Simulation summary

formula  space group  system  theory  remark  ²⁹Si isotropic hyperfine coupling constant [MHz]  anisotropic part b of the silicon-29 hyperfine interaction (where A∥ = a + 2b) [MHz]
4H-SiC  P63mc  interstitial Ru, 4H polytype, charge +1, spin 1/2, about Cs symmetry, nucleus: Si with 4 C at 1.78 to 2.02 Å and 1 Ru at 2.14 Å, 2.14 Å from the atom with the most spin  DD-PBE0 on HSE06 geometries  the isotropic part lacks core polarization  -4.14  -6.76
hafnium(IV) silicate (HfSiO₄)  I4₁/amd, #141  Ti_Hf–v_Hf pair, charge -1, spin 1/2, about C1 symmetry, nucleus: Si with 4 O at 1.63 Å, 3.41 Å from the atom with the most spin  DD-PBE0 on HSE06 geometries  this charge is never the stable one; the isotropic part lacks core polarization  1.23  -0.39
sinoite (disilicon dinitride oxide)  -  C_N–O_N pair, charge +1, spin 1/2, about C1 symmetry, nucleus: Si with 1 O at 1.61 Å, 2 N at 1.72 to 1.73 Å and 1 C at 1.81 Å, 1.81 Å from the atom with the most spin  r²SCAN on HSE06 geometries  the isotropic part lacks core polarization  33.6  -1.06
diamond cubic elemental silicon  -  Pt_Si–S_Si pair, charge +1, spin 1/2, about C1 symmetry, nucleus: Si with 4 Si at 2.35 to 2.36 Å, 5.94 Å from the atom with the most spin  r²SCAN on HSE06 geometries  the isotropic part lacks core polarization  -31.0  -4.50
α-quartz silicon(IV) oxide  -  C_O–Cuᵢ pair, charge +2, spin 1/2, about C1 symmetry, nucleus: Si with 3 O at 1.59 to 1.60 Å and 1 C at 1.85 Å, 1.85 Å from the atom with the most spin  r²SCAN on HSE06 geometries  may be spin-contaminated; the isotropic part lacks core polarization  31.8  -2.15
m-zirconium(IV) oxide  -  Si_Zr–Oᵢ pair, charge +1, spin 1/2, about C1 symmetry, nucleus: Si with 6 O at 1.73 to 1.87 Å, part of the defect, 1.85 Å from the atom with the most spin  r²SCAN on HSE06 geometries  the isotropic part lacks core polarization  18.6  -0.26
beta-Si3N4  P63/m  O on N's site next to Si on N's site, charge -1, spin 1/2, on the N site with 3 Si at a mean 1.74 Å and the N site with 3 Si at a mean 1.74 Å, about C1 symmetry, nucleus: Si with 3 N at 1.75 to 1.76 Å and 1 Si at 2.19 Å, 2.86 Å from the atom with the most spin  HSE06 hybrid DFT  the isotropic part lacks core polarization  -34.7  -2.80
cubic yttrium sesquioxide  Ia3̄, #206  Si_Y center, charge +2, spin 1/2, on the Y site with 6 O at a mean 2.28 Å, about C1 symmetry, nucleus: Si with 4 O at 1.68 to 1.69 Å, part of the defect, 2.97 Å from the atom with the most spin  r²SCAN on HSE06 geometries  the isotropic part lacks core polarization  3.86  -0.49
zinc-blende SiGe  F-43m  Ta on Si's site, an ordered alloy, charge 0, spin 1/2, about D2d symmetry, nucleus: Si with 4 Ge at 2.40 Å, 3.95 Å from the atom with the most spin, mean of 4 alike  DD-PBE0 on HSE06 geometries  the isotropic part lacks core polarization  -1.12  0.28